electron-impact cracking of WF3(NH2) gas to WF2(NH2)⁺ + F + 2e⁻
functional: CCSD(T)//ωB97X-D3(BJ)
remark: not checked against measurements; a ground state's spin is unsure
thermochemical threshold E_th(0 K): 13.06 eV

electron-impact cracking of AlCl2(OH) gas to AlCl(OH)⁺ + Cl + 2e⁻
functional: CCSD(T)//ωB97X-D3(BJ)
remark: not checked against measurements
thermochemical threshold E_th(0 K): 12.58 eV

gas-phase dissociative electron attachment e⁻ + SiF3(Me-amd) → SiF2(Me-amd) + F⁻, Me-amd: N,N'-dimethylacetamidinato
functional: r²SCAN-D4//ωB97X-D3(BJ)
remark: not checked against measurements
thermochemical threshold E_th(0 K): 3.46 eV

gas-phase dissociative electron attachment e⁻ + SbH2(OEt) → SbH2⁻ + OEt
functional: B2GP-PLYP-D3(BJ)//ωB97X-D3(BJ)
remark: not checked against measurements; a structure keeps a stray imaginary mode
thermochemical threshold E_th(0 K): 1.51 eV

the gas-phase dissociative ionization e⁻ + iPr-fmd → (CH3)2CHNCHNC(CH3)2 + H⁺ + 2 e⁻, parent molecule: the neutral radical of the N,N'-diisopropylformamidinato ligand
functional: CCSD(T)//ωB97X-D3(BJ)
remark: not checked against measurements
thermochemical threshold E_th(0 K): 15.00 eV

dissociative (e,2e) ionization of gas-phase MgCl(OH) to OH⁺ and neutral MgCl
functional: ωB97M-V//ωB97X-D3(BJ)
remark: not checked against measurements
thermochemical threshold E_th(0 K): 17.63 eV

gas-phase dissociative ionization e⁻ + Ir(acac)(CO)2 → Ir(CO)2⁺ + acac + 2 e⁻, acac: acetylacetonato
functional: B2GP-PLYP-D3(BJ)//ωB97X-D3(BJ)
remark: not checked against measurements; a ground state's spin is unsure
thermochemical threshold E_th(0 K): 13.30 eV

gas-phase dissociative ionization e⁻ + Sb(NMe2) → Sb⁺ + NMe2 + 2 e⁻
functional: CCSD(T)//ωB97X-D3(BJ)
remark: not checked against measurements; a ground state's spin is unsure; an atom's spin-orbit lowering may be too small
thermochemical threshold E_th(0 K): 10.50 eV

dissociative attachment process e + CH2FCF3 → H + CF3CHF⁻ in the gas phase, parent molecule: 1,1,1,2-tetrafluoroethane
functional: PBE0-D3(BJ)//ωB97X-D3(BJ)
remark: not checked against measurements
thermochemical threshold E_th(0 K): 2.85 eV

dissociative electron attachment to gas-phase AlCl2(OSiH3) forming SiH3O⁻ and AlCl2
functional: PBE0-D3(BJ)//ωB97X-D3(BJ)
remark: not checked against measurements
thermochemical threshold E_th(0 K): 2.36 eV

the gas-phase dissociative ionization e⁻ + Ge(GeH3)Cl3 → GeCl3 + GeH3⁺ + 2 e⁻
functional: PBE0-D3(BJ)//ωB97X-D3(BJ)
remark: not checked against measurements
thermochemical threshold E_th(0 K): 10.83 eV

the gas-phase dissociative ionization e⁻ + AsOF3 → AsF3⁺ + O + 2 e⁻
functional: CCSD(T)//ωB97X-D3(BJ)
remark: not checked against measurements
thermochemical threshold E_th(0 K): 15.25 eV

gas-phase negative ion formation via e⁻ + WH2F3 → WH2F2 + F⁻
functional: r²SCAN-D4//ωB97X-D3(BJ)
remark: not checked against measurements; a ground state's spin is unsure
thermochemical threshold E_th(0 K): 1.64 eV

gas-phase negative ion formation via e⁻ + IrF3(NH2) → IrF2(NH2) + F⁻
functional: ωB97M-V//ωB97X-D3(BJ)
remark: not checked against measurements
thermochemical threshold E_th(0 K): 0.24 eV

gas-phase ion-pair formation e⁻ + SnH2Me → SnHMe⁺ (rearranged) + H⁻ + e⁻
functional: CCSD(T)//ωB97X-D3(BJ)
remark: not checked against measurements
thermochemical threshold E_th(0 K): 8.48 eV

gas-phase ion-pair formation e⁻ + Ga(NHMe) → Ga⁺ + NHMe⁻ + e⁻
functional: PBE0-D3(BJ)//ωB97X-D3(BJ)
remark: not checked against measurements
thermochemical threshold E_th(0 K): 9.00 eV

the gas-phase ion-pair formation e⁻ + RuCl3Br → RuCl3⁺ + Br⁻ + e⁻
functional: B2GP-PLYP-D3(BJ)//ωB97X-D3(BJ)
remark: not checked against measurements; a ground state's spin is unsure
thermochemical threshold E_th(0 K): 8.29 eV

gas-phase dissociative ionization e⁻ + Ge2H4 → GeH2⁺ (as loosely held pieces) + GeH2 + 2 e⁻, parent molecule: digermene
functional: PBE0-D3(BJ)//ωB97X-D3(BJ)
remark: not checked against measurements
thermochemical threshold E_th(0 K): 10.75 eV

dissociative electron ionisation of an isolated TiHCl2 molecule giving neutral TiHCl, Cl⁺ and 2 outgoing electrons
functional: B2GP-PLYP-D3(BJ)//ωB97X-D3(BJ)
remark: not checked against measurements
thermochemical threshold E_th(0 K): 17.54 eV

electron-induced dipolar dissociation of gaseous GaFBr into Br⁻ and GaF⁺
functional: ωB97M-V//ωB97X-D3(BJ)
remark: not checked against measurements
thermochemical threshold E_th(0 K): 8.59 eV

gas-phase dissociative ionization e⁻ + InCl2(OEt) → InCl(OEt)⁺ + Cl + 2 e⁻
functional: r²SCAN-D4//ωB97X-D3(BJ)
remark: not checked against measurements
thermochemical threshold E_th(0 K): 11.24 eV

dissociative attachment process e + SbFCl2 → F + SbCl2⁻ in the gas phase
functional: ωB97M-V//ωB97X-D3(BJ)
remark: not checked against measurements; a ground state's spin is unsure
thermochemical threshold E_th(0 K): 2.71 eV

electron-impact cracking of CF3OCHF2 gas to CHF2OCF2⁺ + F + 2e⁻, parent molecule: difluoromethyl trifluoromethyl ether
functional: ωB97M-V//ωB97X-D3(BJ)
thermochemical threshold E_th(0 K): 13.17 eV

gas-phase dissociative electron attachment e⁻ + InMe(iBu) → In(iBu) + CH3⁻
functional: CCSD(T)//ωB97X-D3(BJ)
remark: not checked against measurements
thermochemical threshold E_th(0 K): 1.04 eV